[r²SCAN+rVV10] Sn_6 cluster on monolayer MoTe2, most stable isomer lying flat on the surface (remark: the flat form isn't level): shortest Sn-Sn distance in the cluster = 2.80 Å, minimum distance to surface Te atoms = 3.03 Å, Q_Bader of the cluster = 0.26 e, Hirshfeld-partitioned net spin moment on the supported cluster = 0.1 μ_B, adhesion energy relative to the free cluster frozen in its supported geometry (positive = bound) = 1.49 eV
[r²SCAN+rVV10] Sn ad-cluster of 4 atoms on Ag(111), lowest-energy 3D or upright configuration: shortest Sn-Sn distance in the cluster = 2.91 Å, minimum distance to surface Ag atoms = 2.76 Å, Q_Bader of the cluster = 0.44 e, Hirshfeld-partitioned net spin moment on the supported cluster = 0.0 μ_B, adhesion energy relative to the free cluster frozen in its supported geometry (positive = bound) = 5.72 eV